Calculated properties

crystal  symmetry  case  theory  remark  E_surf [J/m^2]
MoNi2Pt  I4/mmm, tetragonal  (1 0 0) slab, t_film = 9.3 Å  DFT-HSE06  doubtful: it includes the strain energy of another functional's geometry  2.64